DD-r²SCAN + one-dimensional multiphonon theory with HSE06 coupling run on diamond cubic silicon, Pt–Na complex (Pt_Si–Na_i), net spin 0 μB at charge +1 and 1 μB at charge 0 (remark: the spin is unsure; the carrier changes its orbital on the way; from an extrapolated curve; other routes probably dominate; such values missed their lab check badly, and real capture can be far faster) finished: electron capture cross section by direct multiphonon emission at 300 K for the defect in charge state +1 = 5e-22 cm²
r²SCAN + one-dimensional multiphonon theory with HSE06 coupling run on monoclinic ZrO2 in P21/c, Ge on Zr's site, net spin 1 μB at charge +1 and 0 μB at charge 0 (remark: the host also self-traps holes; from an extrapolated curve; such values missed their lab check badly, and real capture can be far faster) finished: direct NMP hole capture cross section, 300 K, charge state 0 = 2.3e-18 cm²
r²SCAN + one-dimensional multiphonon theory with HSE06 coupling run on β-silicon nitride, Ir at an interstitial site (Ir_i), net spin 1 μB at charge +2 and 2 μB at charge +1 (remark: the carrier changes its orbital on the way; from an extrapolated curve; other routes probably dominate; depends on where the coupling is taken; such values missed their lab check badly, and real capture can be far faster) finished: direct NMP hole capture cross section, 300 K, charge state +1 = 1.4e-21 cm²
r²SCAN + one-dimensional multiphonon theory with HSE06 coupling run on polar orthorhombic hafnium oxide in Pca2_1, substitutional Lu on the Hf site (Lu_Hf), net spin 2 μB at charge +1 and 1 μB at charge 0 (remark: the same atoms are lower as another defect; one charge would lose its carrier to a band; from an extrapolated curve; near or past the s-wave limit, so it only shows fast capture; such values missed their lab check badly, and real capture can be far faster) finished: direct NMP hole capture cross section, 300 K, charge state 0 = 1.2e-17 cm²
HISS + one-dimensional multiphonon theory with HSE06 coupling run on α-Al2O3 in R-3c, Pd on Al's site, net spin 2 μB at charge -1 and 1 μB at charge -2 (remark: the carrier changes its orbital on the way; from an extrapolated curve; such values missed their lab check badly, and real capture can be far faster) finished: electron capture cross section by direct multiphonon emission at 300 K for the defect in charge state -1 = 1.9e-21 cm²
DD-r²SCAN + one-dimensional multiphonon theory with HSE06 coupling run on alpha-quartz SiO2 in P3221, S on O's site next to a vacancy of O, net spin 1 μB at charge +1 and 0 μB at charge 0, in a metastable form at charge 0 (remark: one charge is never the lowest (negative U); other routes probably dominate; such values missed their lab check badly, and real capture can be far faster) finished: electron capture cross section by direct multiphonon emission at 300 K for the defect in charge state +1 = 1.2e-19 cm²
HISS + one-dimensional multiphonon theory with HSE06 coupling run on IGZO in P2/m, substitutional Os on the Ga site (Os_Ga), with its cations ordered, net spin 1 μB at charge +2 and 0 μB at charge +1 (remark: the spin is unsure; from an extrapolated curve; such values missed their lab check badly, and real capture can be far faster) finished: direct NMP hole capture cross section, 300 K, charge state +1 = 1.1e-24 cm²
HISS + one-dimensional multiphonon theory with HSE06 coupling run on 4H-SiC in P63mc, Mg on Si's site next to a vacancy of C, on the hexagonal site of C and the quasi-cubic site of Si, net spin 1 μB at charge -1 and 0 μB at charge -2, in a metastable form at charge -1 (remark: such values missed their lab check badly, and real capture can be far faster) finished: electron capture cross section by direct multiphonon emission at 300 K for the defect in charge state -1 = 3.3e-16 cm²
DD-r²SCAN + one-dimensional multiphonon theory with HSE06 coupling run on diamond-cubic germanium in Fd-3m, Mn at an interstitial site (Mn_i), net spin 5 μB at charge +2 and 4 μB at charge +1 (remark: the carrier changes its orbital on the way; from an extrapolated curve; other routes probably dominate; such values missed their lab check badly, and real capture can be far faster) finished: electron capture cross section by direct multiphonon emission at 300 K for the defect in charge state +2 = 4e-18 cm²
r²SCAN + one-dimensional multiphonon theory with HSE06 coupling run on alpha-gallium nitride, substitutional Cu on the Ga site (Cu_Ga), net spin 1 μB at charge -1 and 0 μB at charge -2 (remark: other routes probably dominate; such values missed their lab check badly, and real capture can be far faster) finished: electron capture cross section by direct multiphonon emission at 300 K for the defect in charge state -1 = 4.2e-20 cm²
HSE06 + one-dimensional multiphonon theory run on monoclinic gallium oxide, substitutional Ag on the Ga site (Ag_Ga), on the Ga site with 6 O neighbours at a mean 2.00 Å, net spin 2 μB at charge 0 and 1 μB at charge -1 (remark: from an extrapolated curve; depends on where the coupling is taken; such values missed their lab check badly, and real capture can be far faster) finished: electron capture cross section by direct multiphonon emission at 300 K for the defect in charge state 0 = 7.9e-18 cm², electron capture cross section by direct multiphonon emission at 150 K for the defect in charge state 0 = 4.9e-18 cm², electron capture cross section by direct multiphonon emission at 450 K for the defect in charge state 0 = 1.5e-17 cm², electron capture coefficient Cn at 300 K by direct multiphonon capture, initial charge state 0 = 1.8e-10 cm³/s, activation energy of the electron capture cross-section near 300 K, charge state 0 = 0.03 eV
HSE06 + one-dimensional multiphonon theory run on zinc-blende gallium arsenide, substitutional Re on the Ga site (Re_Ga), net spin 1 μB at charge +1 and 0 μB at charge 0 (remark: other routes probably dominate; such values missed their lab check badly, and real capture can be far faster) finished: direct NMP hole capture cross section, 300 K, charge state 0 = 5.4e-19 cm², direct NMP hole capture cross section, 150 K, charge state 0 = 1.7e-19 cm², direct NMP hole capture cross section, 450 K, charge state 0 = 1.2e-18 cm², hole capture coefficient Cp at 300 K by direct multiphonon capture, initial charge state 0 = 8.3e-12 cm³/s, activation energy of the hole capture cross section near 300 K for charge state 0 = 0.05 eV
r²SCAN + one-dimensional multiphonon theory with HSE06 coupling run on zinc-blende Si0.5Ge0.5, Si-site vacancy (V_Si), an ordered alloy, net spin 3 μB at charge -1 and 2 μB at charge -2 (remark: the spin is unsure; from an extrapolated curve; other routes probably dominate; such values missed their lab check badly, and real capture can be far faster) finished: direct NMP hole capture cross section, 300 K, charge state -2 = 4e-20 cm²